First-principles data

Compound, Case, Theory, Remark, C 1s core-electron binding energy shift (ΔCEBE) relative to C bound to 3 F and C in an isolated CF3COOH molecule [eV], Initial-state contribution to the C 1s core-level shift relative to C bonded to 3 F and C in gas-phase CF3COOH [eV], Final-state contribution to the C 1s core-level shift relative to C bonded to 3 F and C in gas-phase CF3COOH [eV]
α-cristobalite SiO2(101) surface with 4.9 single silanol groups per nm², "C atom (in a molecule with no bond to the surface; bonded to 3 F and C) of intact adsorbed CF3COOH, coverage 0.61 per nm²", r2SCAN ΔSCF on r2SCAN+rVV10 geometries, not checked against measurements, -0.50, 0.24, -0.74